Computed values

## Ba2Zn2As2O (space group #139)
DFT-PBEsol results
elastic constant C33: 51.72 GPa
elastic constant C44: 15.34 GPa
Poisson's ratio (Hill average): 0.260
longitudinal speed of sound in a polycrystal: 3.437 km/s
transverse speed of sound in a polycrystal: 1.958 km/s
elastic Debye temperature: 229.0 K

## rubidium gold chloride (Rb2AuCl) (space group #63)
DFT-PBEsol results
lowest optical phonon at the zone centre (negative if imaginary): 23.47 cm⁻¹

## intermetallic TaVGa2 (space group #38), biaxially strained by +0.8% in the (001) plane
DFT-r2SCAN results
longest distance from V to its first shell of neighbours: 3.346 Å

## In4PAs2Sb (space group #111)
DFT-PBEsol results
remark: without LO-TO splitting
top optical phonon: 284 cm⁻¹

## In2Al4P3Sb3 (space group #156), biaxially strained by -1% in the (11-20) plane
DFT-r2SCAN results
remark: doubtful: the gap is so narrow that the bands may be crossed or inverted
computed band gap: 0.04 eV

## Cs4Pt2S2TeSe (space group #8)
revPBE0+SOC results
volume: 33.7 Å³ per atom

## Ga5P2AsBi2 (space group #5)
DFT (LDA) results
volume: 24.0 Å³ per atom

## TiNb3S8 (space group R3m)
r2SCAN+D3(BJ) results
volume: 19.5 Å³ per atom